Calculated properties

With HSE, we obtain for defect complex V_O + 2 H near the heterointerface of an amorphous HfO2 film on amorphous InGaZnO4 (distance from interface 1 into the amorphous InGaZnO4: 2.4 Å) (remark: one site in one model; one charge is only metastable; the glass itself may hold the carrier; includes a wider rearrangement of the stack; this method missed its lab check) a defect level (+2/+1) above EV of a-InGaZnO4 of 3.18 eV, a defect level (+2/0) above EV of a-InGaZnO4 of 3.13 eV and a defect level (+1/0) above EV of a-InGaZnO4 of 3.08 eV.